crystal	space group	system	functional	surface energy γ [J/m2]
monoclinic PdSi₁₅B₈P₈	C2	(223̄) slab	r2SCAN	1.49
monoclinic La₃Pt₄Al₇	C2/m	(112) slab	r2SCAN+rVV10	1.32
rhombohedral Sb₄Se₃	R3̄m	(0001) slab	r2SCAN+D4	0.16
tetragonal Ti₂Zn₃	P4/m	(121) slab	r2SCAN	1.65